Crystal & Symmetry & System & Theory & Result \\
\hline
BaMg5As4 & P-3m1 & - & DFT-r2SCAN & density 3.86 g/cm³; energy above competing phases 27 meV/atom; cohesive energy 3.15 eV/atom \\
gamma-orthorhombic B & - & (112) surface plane & DFT-r2SCAN & ionization potential 5.27 eV \\
InSbTe2 & R3m & (01-15) surface plane & DFT-r2SCAN & surface energy 0.18 J/m² \\
Tl2Cu2SnTe4 & Fmm2 & (110) surface plane & r2SCAN+rVV10 & ionization potential 5.10 eV \\
Hf3As2 & Pnma & - & G0W0@r2SCAN & narrowing of the bands at the Fermi level by G0W0 from r2SCAN 1 %; occupied bandwidth by G0W0 from r2SCAN 7.08 eV; quasiparticle weight Z at the Fermi level by G0W0 from r2SCAN 0.722 \\
Rb2GeSe3 & C2/m & - & DFT-HSE06 & theoretical band gap 2.45 eV \\
Li5Cr2V3O10 & P-1 & - & r2SCAN+U & energy of formation -2.42 eV per atom \\
Zr2RhAl3 & R-3m & (10-14) surface plane & DFT-r2SCAN & surface energy 2.00 J/m² \\